DFT results

| compound | case | theory | result |
|---|---|---|---|
| TS1 for cleavage of the Si–N bond of Si(OH)3–NHSiH3 (silicon nitride cluster model) by aqueous HF | 1 further explicit water, etchant at 1 mol/L, associative path; at this point: Si-F forms | ωB97M-V/SMD//B3LYP-D4 | Wiberg bond index of the Si–N bond to the leaving group 0.52; q_IAO(central Si) 1.91 e; partial charge on the leaving nitrogen from intrinsic atomic orbital analysis -0.96 e; Wiberg bond index (WBI) for the incipient Si–F bond 0.17 |
| the first intermediate in the aqueous cleavage of the Si-N bond of SiCl(OH)2-NHSiH3 (a cluster model of nitride with leftover Cl) by F⁻ with NH4⁺ | 3 further explicit waters, etchant at 1 mol/L, its parts already together, associative path; at this point: adduct | ωB97M-V/SMD//B3LYP-D4 | Wiberg bond index of the Si–N bond to the leaving group 0.74; q_IAO(central Si) 1.80 e; partial charge on the leaving nitrogen from intrinsic atomic orbital analysis -1.19 e; bond order (Wiberg) of the new Si–F linkage 0.49 |